Bi2YLa (R-3m), (11-20) facet, 11.3 Å film by r2SCAN => workfunction 3.68 eV
Nb2MoGa2 (P4/mbm) by r2SCAN-L => DOS near EF (about ±0.4 eV) 0.443 states/eV per atom